Simulation summary

r²SCAN gives ZnTa5 (space group Cmmm) a shear modulus of 82 GPa and a modulus of elasticity of 215 GPa. r2SCAN+rVV10 gives Sn2YLuBaSe (space group Pmmn) a shear modulus of 28 GPa and a modulus of elasticity of 74 GPa.